Task: estimate the r2SCAN on rescaled PBEsol geometries result for cleavage along a (0001) plane doped with Re at Co sites in hexagonal cobalt (space group P63/mmc, no. 194) (Re areal density 4.78 nm⁻², i.e. 1 per 4 in-plane primitive cells, uncharged cell, interlayer spacing 1.98 Å at the cut) (remark: not checked against measurements).
Answer: rigid ΔW_sep per Re atom (doped minus pure crystal) 0.24 eV, maximum traction under rigid separation (estimated at the PBEsol peak-traction opening) 35.3 GPa and estimated change in peak cohesive stress (σ_max − σ_max,pure)/σ_max,pure at the PBEsol peak-traction opening 1.8 %

Task: estimate the PBE0-D3(BJ) result for the gas-phase reaction P(tBu)3 → PH(tBu)2 + Me2C=CH2.
Answer: magnitude of the imaginary frequency at the transition state 1017 cm-1, length of the C-H bond being cleaved at the first-order saddle point 1.942 angstrom, length of the P-C bond being cleaved at the first-order saddle point 1.916 angstrom and r‡(P···H), forming 1.475 angstrom

Q: What does rev-vdW-DF2 give for a layer of atomic O on the Al-terminated Al3Ta(110) surface (10.0 oxygen atoms per square nanometer) (remark: this method missed its lab check on pure metals; metastable, as a structure with one of the layer's atoms under the surface lies lower)?
A: The mean adsorption energy per O atom (O taken from gaseous H2O minus H2, negative if exothermic) is -1.60 eV.

Q: What does r²SCAN give for the polar Pca2₁ phase of ZrO2 with 6.25 cat.% La and compensating vacancies on 1.56% of O sites (film orientation (001), +2% biaxial strain, Zr30La2O63 simulation cell, one quasi-random structure) (remark: not checked against measurements)?
A: The calculated band-gap energy (counting any defect levels) is 3.85 eV.

Q: What does r²SCAN give for Ta migration by the interstitial mechanism in zinc-blende SiGe (space group F-43m) (an ordered alloy, path: the lowest for long-range travel, charge 0) (remark: a change of spin could lower the barrier; not checked against measurements)?
A: The lowest eigenvalue of the saddle-point elastic dipole tensor relative to the orientation-averaged ground state (positive for lattice expansion) is 7.6 eV, the middle eigenvalue of ΔP = P_saddle − ⟨P_ground state⟩, with ⟨ ⟩ the average over orientations (positive for lattice expansion) is 7.6 eV and the highest principal value of the activation elastic dipole tensor (saddle point minus orientation-averaged ground state, positive for expansion) is 9.1 eV.

Q: What does harmonic transition-state theory on rev-vdW-DF2 give for the reaction CH3C(C)C(C)CH2* + O* → CH2C(C)C(C)CH2* + OH* on the Ru(0001) surface (remark: this method missed its lab check on barriers)?
A: The base-10 logarithm of the per-site forward rate constant in s⁻¹ at 200 °C and unit coverages is -3.2, the base-10 logarithm of the per-site forward rate constant in s⁻¹ at 300 °C and unit coverages is -0.4, the base-10 logarithm of the per-site forward rate constant in s⁻¹ at 400 °C and unit coverages is 1.5 and the log10 of the backward rate constant in site⁻¹ s⁻¹ at 300 °C and unit coverages is 5.6.

Task: estimate the r2SCAN+rVV10 result for initially bare m-ZrO2(-111) after adsorption of 6.8 HBr/nm² (surface area of 1.33 nm² per cell) (remark: a rebuilt layer, which a real surface needn't reach).
Answer: mean Bader charge of added H bonded to 1 O 0.61 e and mean H-O bond length for added H bonded to 1 O 0.994 angstrom

Q: What does rev-vdW-DF2 give for I in place of one Rh atom 5.2 Å below the Rh(110) surface (remark: this method missed its lab check on pure metals)?
A: The substitution energy of I for Rh (I referenced to gas-phase HI minus ½ H2, Rh to solid Rh) is 2.21 eV.

Q: What does ωB97M-V/SMD//B3LYP-D4 give for the second transition state in the aqueous cleavage of the Si-C bond of Si(CH2SiH3)F2-CH2SiH3 (a cluster model of SiC or SiCO) by F⁻ (3 further explicit waters, etchant at 1 mol/L, associative path; at this point: Si-O forms, Si-C breaks and H transfer)?
A: The Si–C(leaving group) Wiberg bond index is 0.26, the IAO net charge q(Si) of the central atom is 1.84 e, the leaving-carbon IAO charge is -1.13 e and the WBI(Si–O, forming) is 0.45.

Task: estimate the r2SCAN+rVV10 result for Be-doped tetragonal (P42/nmc) HfO2 with Be on 3.12% of cation sites and compensating vacancies on 1.56% of O sites (fully relaxed, single Hf31BeO63 SQS) (remark: this method missed its lab check; the tetragonal cell is distorted, and is tetragonal only on average; the cell is held, and may deform if free).
Answer: mean static k value at fixed strain 38.0, lowest eigenvalue of the clamped static dielectric tensor 18.8, intermediate principal value of the clamped static dielectric tensor 42.5 and largest principal static dielectric constant at fixed strain 52.5

Task: estimate the RPBE//r2SCAN+rVV10 result for the etch step *NbOCl2 + *Cl → NbOCl3(g) (the Nb is an adatom, and takes Cl from the terrace) on Nb(110) with 0.8 Cl per nm² on its terrace (1.23 nm² cell) (remark: not checked against measurements).
Answer: E_rxn to the isolated products 3.06 eV, reaction energy to the adsorbed products, before desorption 0.41 eV, desorption energy (E_des) of the gas-phase product 2.65 eV, ΔE_rxn with the product adsorbed in its lowest-energy form found 0.22 eV and E_des of the product from its lowest-energy adsorbed state found 2.84 eV

Task: estimate the ωB97M-V//r2SCAN+rVV10 result for trimethylaluminum on Si(100)(2×1) with each dimer atom capped by one Br (molecular adsorbate, areal density 0.85 nm⁻²) (remark: not checked against measurements; counts from the monomer, though the vapour can be largely dimers; at best metastable, as a reacted form is lower in r2SCAN+rVV10).
Answer: adsorption energy, defined as E(adsorbate/surface) − E(surface) − E(free adsorbate) -0.48 eV

Task: estimate the optB88-vdW//rev-vdW-DF2 result for the splitting of surface-bound CHCHCHC into surface-bound CHCHC and CH on the Si-terminated (210) face of HfSi (b shortest, a longest) (remark: the same calculation in rev-vdW-DF2 missed its lab check).
Answer: transition-state energy relative to the adsorbed reactant 1.28 eV

Q: What does scalar-relativistic r2SCAN give for a free pair of neutral technetium atoms (lowest-energy spin-unrestricted solution found)?
A: The net number of unpaired electrons at 0.3 Å is 2, the net number of unpaired electrons at 0.35 Å is 2, the net number of unpaired electrons at 0.5 Å is 2, the net number of unpaired electrons at 0.6 Å is 4, the net number of unpaired electrons at 0.7 Å is 4 and the net number of unpaired electrons at 0.8 Å is 2.

Task: estimate the ωB97X-D3(BJ) result for gaseous Mn(O2CH)2⁺ (quintet, cation of: bis(formato)manganese).
Answer: ZPVE 1.327 eV

Task: estimate the r²SCAN result for an O atom (of a hydroxyl; neighbours Zn at 1.97 Å (which has 4 O), Ga at 2.07 Å (5 O), Ga at 2.11 Å (5 O); H at 0.978 Å; 0.98 Å from the defect) at an O vacancy holding two H (charge +2; as one H on metal and a hydroxyl; the missing O was bonded to 1 In and 3 Zn; nearest metals In at 2.0 Å, Zn at 2.1 Å, Zn at 2.3 Å, Zn at 2.8 Å and Zn at 3.1 Å) in amorphous 3:1:1 indium-gallium-zinc oxide (remark: such values missed their lab check; a learned potential made the glass).
Answer: ¹⁷O quadrupolar coupling constant C_Q -6.01 MHz and η (EFG) 0.45